DFT results

Q: What does r2SCAN give for the (103) surface plane of SmPt2Si2 (P4/nmm, tetragonal)?
A: The surface energy is 1.4 J/m2.

Task: estimate the r2SCAN+rVV10 result for the (10$\bar{1}$1) surface of KBiTe$_2$ (R$\bar{3}$m).
Answer: surface energy 0.4 J/m2

Q: What does r2SCAN give for the (112) surface of Ir$_3$Ge (I4/mcm)?
A: The surface energy is 2.4 J/m2.

Q: What does r2SCAN give for the (010) surface of Ba$_2$SrO$_3$ (Immm)?
A: The surface energy is 0.5 J/m2.

Q: What does r2SCAN give for the (20$\bar{1}$) surface of Ba$_2$Zn(PO$_4$)$_2$ (C2/m)?
A: The surface energy is 0.5 J/m2.

Q: What does r2SCAN+rVV10 give for the (211) surface of Na2SiP2 (Ibam)?
A: The surface energy is 0.5 J/m2.

Task: estimate the r2SCAN+rVV10 result for the (210) surface of Cd$_7$ZnTe$_8$ (F$\bar{4}$3m).
Answer: surface energy 0.6 J/m2

Q: What does r2SCAN give for the (10$\bar{1}$) surface of K$_3$HP$_2$O$_6$F$_2$ (Cc)?
A: The surface energy is 0.3 J/m2.

Q: What does r2SCAN give for the (001) surface of CoNiSi (Pnma)?
A: The surface energy is 2.2 J/m2.

Task: estimate the r2SCAN+rVV10 result for the (20$\bar{2}$1) surface of TiP-type HfAs.
Answer: surface energy 1.6 J/m2

Task: estimate the r2SCAN result for the (105) surface of ScIr2B2 (I4/mmm).
Answer: surface energy 2.1 J/m2

Task: estimate the r2SCAN result for the (31$\bar{2}$) surface of FeGe (C2/m).
Answer: surface energy 1.3 J/m2

Task: estimate the r2SCAN+rVV10 result for the (331) surface of half-Heusler HfNiSn (F$\bar{4}$3m) (nonmagnetic calculation) (remark: may be polar).
Answer: surface energy 2.4 J/m2

Task: estimate the r2SCAN result for the (111) surface of ZrWO$_4$ (I4$_1$/amd).
Answer: surface energy 1.3 J/m2

Task: estimate the r2SCAN result for the (311) surface of C15 TaV2 (Fd-3m).
Answer: surface energy 2.9 J/m2

Task: estimate the r2SCAN result for the (001) surface of Cu$_2$Au$_5$ (I4/mmm).
Answer: surface energy 0.9 J/m2

Q: What does r2SCAN give for the (0001) surface of Ti$_3$Nb$_2$Ge$_3$ (P6$_3$/mcm)?
A: The surface energy is 1.9 J/m2.

Q: What does r2SCAN+rVV10 give for the (101) surface of ZrCl$_4$ (P2/c)?
A: The surface energy is 0.2 J/m2.

Q: What does r2SCAN give for the (10$\bar{1}$4) surface of Nb$_3$O (R$\bar{3}$c)?
A: The surface energy is 2.1 J/m2.

Q: What does r2SCAN give for the (001) surface of CaPtGe$_2$ (Immm)?
A: The surface energy is 0.9 J/m2.

Task: estimate the r2SCAN result for the (130) surface of Y$_6$BiSe$_4$ (Cmcm).
Answer: surface energy 0.6 J/m2

Task: estimate the r2SCAN+rVV10 result for the (11$\bar{2}$0) surface of BiInTe (P3m1).
Answer: surface energy 0.6 J/m2

Q: What does r2SCAN give for the (01$\bar{1}$8) surface of rhombohedral LaFeO$_3$?
A: The surface energy is 1.3 J/m2.

Task: estimate the r2SCAN result for the (210) surface of Mn$_9$Fe$_4$Ga$_{11}$ (Cmmm).
Answer: surface energy 1.3 J/m2

Q: What does r2SCAN give for the (10$\bar{1}$1) surface of Ho$_3$CuGeS$_7$ (P6$_3$)?
A: The surface energy is 0.8 J/m2.

Task: estimate the r2SCAN result for the (010) surface of Lu$_2$Mo$_4$O$_{15}$ (P2$_1$/c).
Answer: surface energy 0.6 J/m2

Task: estimate the r2SCAN+rVV10 result for the (011) surface of anticotunnite Na$_2$S.
Answer: surface energy 0.5 J/m2

Task: estimate the r2SCAN result for the (104) surface of La$_2$Mn$_3$IrSi$_4$ (P$\bar{4}$m2).
Answer: surface energy 1.4 J/m2

Task: estimate the r2SCAN result for the (10-2) surface of Li2SO4·H2O (P21).
Answer: surface energy 0.4 J/m2

Task: estimate the r2SCAN+rVV10 result for the (102) surface of In$_2$SnS (I$\bar{4}$2d).
Answer: surface energy 0.6 J/m2

Task: estimate the r2SCAN result for the (111) surface of Ba$_3$HfTa$_4$O$_{15}$ (Pc).
Answer: surface energy 1.2 J/m2

Q: What does r2SCAN+rVV10 give for the (10$\bar{1}$0) surface of PbS$_2$ (P$\bar{3}$m1)?
A: The surface energy is 0.2 J/m2.